Simulation summary

compound & space group & system & theory & result & experiment \\
\hline
GaAl2N3 & Imm2, orthorhombic & at 6 gigapascals & DFT (r2SCAN) & distance from N to its farthest first-shell neighbor 1.943 angstrom; change in cell volume -2.715 % & - \\
AgCd2Ga & R3m, rhombohedral & - & DFT-PBEsol & ΘD (elastic) 167.6 K & - \\
PtS2Cl6 & P-1 & - & r²SCAN+D3(BJ) & lowest zone-centre optic mode frequency (negative when imaginary) 60.63 1/cm & - \\
BaTaNbO6 & Cm, monoclinic & - & MACE-MPA-0 (machine-learned potential) & lowest zone-centre optic mode frequency (negative when imaginary) 76.38 1/cm & - \\
Hg3Se2Cl2 & I2_13, cubic & lattice parameters set to Hg3Te2Cl2 values & hybrid DFT (HSE06) & calculated band gap 2.9 eV & unstrained Hg3Se2Cl2 (I213): band gap 3.2 eV \\
Mg5Sn3Se8 & R-3m, rhombohedral & - & r²SCAN+rVV10 & directional harmonic mean hole mass ⟨1/mh*⟩⁻¹ 0.550 m0 & - \\
GeSiO4 & Cmmm, orthorhombic & biaxial ε∥ = +1%, (001) plane & DFT (r2SCAN) & average volume per atom 9 Å3/atom & - \\
Al3BSb4 & Amm2, orthorhombic & - & HSE12s & average volume per atom 26 Å3/atom & - \\